Calculated properties

free-standing (112) slab of tetragonal (P42/nmc) Hf0.5Zr0.5O2 with 8 cation layers, 3 HF adsorbed on each side of the slab per 37 Å² cell, Hf and Zr on alternating planes, indexed to a 3.6 × 3.6 × 5.2 Å bulk cell
functional: one-shot HSE06 on r2SCAN+rVV10 orbitals and geometries
remark: not checked against measurements; it may have no barrier to the lower form; sensitive to the arrangement of H; only metastable; the k-mesh can miss a band edge
EA (bulk band edge, mean of both faces): 2.53 eV

a free-standing (111) film of 3 cation layers cut from polar orthorhombic (Pca21) ZrO2, polar axis c, bare
functional: r2SCAN+rVV10
remark: not checked against measurements; the k-mesh can miss a band edge
electron affinity from the bulk CBM at the positive polar surface: 2.54 eV
electron affinity from the bulk CBM at the negative polar surface: 3.31 eV

free-standing (101) slab of tetragonal (P42/nmc) HfO2 with 5 cation layers, Miller indices referred to a 3.6 × 3.6 × 5.2 Å cell, 3 H2O adsorbed per 45 Å² surface cell on each side
functional: r2SCAN+rVV10
remark: not checked against measurements; it may have no barrier to the lower form; sensitive to the arrangement of H; only metastable; the k-mesh can miss a band edge
EA (bulk band edge, mean of both faces): 1.25 eV

a free-standing (110) film of 8 cation layers cut from rutile (P42/mnm) TiO2, bare
functional: one-shot HSE06 on r2SCAN+rVV10 orbitals and geometries
remark: not checked against measurements; one-shot gaps come out too wide in this compound; the k-mesh can miss a band edge
EA (bulk band edge, mean of both faces): 4.35 eV